First-principles data

| Crystal | Space group | Method | Result |
|---|---|---|---|
| cubic TaGe | F-43m | revPBE | mean density of states in a window of roughly ±0.2 eV centred on EF 0.837 states/eV per atom; average band velocity magnitude at EF 3.695 10⁵ m/s |
| monoclinic In2Al2S5O | C2 | r²SCAN | hole effective mass (harmonic mean over directions) 0.685 m0 |